At the transition-state theory on PBEsol with r2SCAN+rVV10's prefactor level, an isolated Cl adatom on Cu(100) (remark: the same calculation in r2SCAN+rVV10 missed its lab check on barriers; only a scale, as the barrier is under 3 kT) shows a rate per path of hopping in the easiest direction (250 °C) of 6.5e+10 s⁻¹ and a rate per path of hopping in the easiest direction (400 °C) of 1.3e+11 s⁻¹.

According to transition-state theory on PBEsol, an isolated W adatom on Ru(0001) covered with 0.25 ML of S (remark: not checked against measurements; the added element's arrangement is assumed; the prefactor is assumed, and may be tenfold off) has a rate per path of hopping in the easiest direction (25 °C) of 0.00029 s⁻¹, a rate per path of hopping in the easiest direction (100 °C) of 0.70 s⁻¹, a rate per path of hopping in the easiest direction (250 °C) of 5400 s⁻¹ and a rate per path of hopping in the easiest direction (400 °C) of 820000 s⁻¹.